Simulation summary

Formula  Functional  Remark  Result
a-Fe-Ta-B (19 at.% Ta and 15 at.% B, balance Fe)  r²SCAN  a learned potential made the glass  density 10.04 g/cm³; mean coordination 12.2; mean bond length 2.575 Å; formation energy 0.0611 eV/atom
amorphous Sb27Ge17Te50Se6  r2SCAN+rVV10  a learned potential made the glass  density 5.618 g/cm³; Young's modulus 21.2 GPa; mean coordination 2.71; mean bond length 2.782 Å; formation energy 0.00226 eV/atom
glassy Te-As-Ge-S (27 at.% As, 8 at.% Ge and 6.5 at.% S, balance Te)  r2SCAN+D3  a learned potential made the glass  formation energy 0.0670 eV/atom
glassy silicon boron oxide (Si0.82B0.18O1.91)  r²SCAN  a learned potential made the glass  static dielectric constant 3.73
glassy titanium tantalum silicon zirconium oxide (Ti0.45Ta0.34Si0.11Zr0.1O2.17)  r²SCAN  a learned potential made the glass  static dielectric constant 18.3
glassy Te-Se-Ge (42 at.% Se and 10 at.% Ge, balance Te)  r2SCAN with HSE06's shift  a learned potential made the glass; this method failed a lab check: Tauc gap, between like materials  theoretical Tauc gap 0.918 eV
glassy ITZO (Zn:In:Sn = 41:38:21)  r²SCAN  a learned potential made the glass  static dielectric constant 16.6
amorphous Hf68La32 oxynitride with 34% N  r2SCAN with HSE06's shift  a learned potential made the glass  theoretical Tauc gap 3.65 eV; refractive index at 633 nm 2.307